crystal & symmetry & method & result \\
\hline
Hg₂Zn₂OF₆ & Fd-3m, #227 & DFT-r2SCAN & ε_inf 3.43; ε_ion 7.07; real part of the refractive index 1.85; Δn 0.000; optical reflectivity at photon energies below Eg 0.089; electronic polarizability 15.1 Å³ per formula unit \\
CsHf2Br9 & P2/c & r2SCAN and r2SCAN+rVV10 & ε_inf 3.53; ε_ion 2.57; real part of the refractive index 1.88; Δn 0.051; optical reflectivity at photon energies below Eg 0.093; electronic polarizability 43.3 Å³ per formula unit \\
ScTaIr₂Sb₂ & Pmn2₁, #31 & DFT-HSE06 & ε_inf 13.9; real part of the refractive index 3.73; Δn 0.006; optical reflectivity at photon energies below Eg 0.334; electronic polarizability 23.6 Å³ per formula unit \\
BaIn2O4 & P21/m & DFT-r2SCAN & ε_inf 3.92; ε_ion 8.54; real part of the refractive index 1.98; Δn 0.046; optical reflectivity at photon energies below Eg 0.108; electronic polarizability 13.0 Å³ per formula unit \\
CoFeAlO₄ & P4₁22, #91 & r2SCAN+U and HSE06 & ε_inf 4.21; ε_ion 7.59; real part of the refractive index 2.05; Δn 0.006; optical reflectivity at photon energies below Eg 0.119; electronic polarizability 8.75 Å³ per formula unit \\
In₂SiTe₆ & C2/c, #15 & r2SCAN and r2SCAN+rVV10 & ε_inf 10.4; ε_ion 19.6; real part of the refractive index 3.22; Δn 0.892; optical reflectivity at photon energies below Eg 0.277; electronic polarizability 61.0 Å³ per formula unit \\
La2Fe2O3S2 & I4/mmm & DFT-HSE06 & ε_inf 5.56; real part of the refractive index 2.36; Δn 0.132; optical reflectivity at photon energies below Eg 0.163; electronic polarizability 21.0 Å³ per formula unit \\
thorium oxyselenide (ThOSe) & P4/nmm, #129 & DFT-r2SCAN & ε_inf 7.52; ε_ion 17.3; real part of the refractive index 2.74; Δn 0.130; optical reflectivity at photon energies below Eg 0.217; electronic polarizability 9.43 Å³ per formula unit \\